Calculated properties

| Compound | System | Functional | Remark | Result |
|---|---|---|---|---|
| amorphous phase of InGaZnO$_{4}$ (270 K/ps quench) | H atom (neighbours In at 1.75 Å (which has 5 O), Zn at 1.99 Å (4 O); nearest O at 2.52 and 2.55 Å) at interstitial H (charge -1; as H on metal; nearest metals In at 1.8 Å, Zn at 2.0 Å, Zn at 2.5 Å, Ga at 3.2 Å and Zn at 3.2 Å) | r2SCAN meta-GGA | such values missed their lab check, which had only other elements; a learned potential made the glass; usually not the lowest form at this charge; includes a lasting rearrangement of the glass | quadrupole coupling C_Q of ²H 0.066 MHz; field-gradient asymmetry η 0.07 |
| pair of neutral W and Os atoms in vacuum | lowest electronic state found, relative to the separate atoms | scalar-relativistic r2SCAN | not checked against measurements; lacks spin-orbit coupling, which matters here | interaction energy (1.1 Å apart) 164.0 eV; interaction energy (1.2 Å apart) 97.38 eV; interaction energy (1.3 Å apart) 56.56 eV; interaction energy (1.4 Å apart) 31.21 eV; interaction energy (1.5 Å apart) 15.72 eV; interaction energy (1.6 Å apart) 6.390 eV |
| O vacancy near the interface of monoclinic HfO$_{2}$(001) on amorphous SiO$_{2}$ | 0.6 Å into the amorphous SiO2 from interface 1, at a site bonded to 1 Hf + 1 Si | HSE06 hybrid DFT | one site in one model; this method missed its lab check | isotropic Hf-177 hyperfine coupling of the atom with the most spin (charge state -1) -43.5 MHz |
| normal In-O bond near the amorphous SiO$_{2}$/amorphous InGaZnO$_{4}$ interface (model 2) | 0.4 Å into the amorphous SiO2 from interface 1, total charge 0, reaction: among the atoms of In-O + H2, a step that breaks H-H and forms In-H and O-H | RPBE | one path at one site in one model; not checked against measurements | energy of the initial state relative to the neutral site alone and H2 in the gas 0.47 eV; energy of the final state relative to the neutral site alone and H2 in the gas 1.89 eV |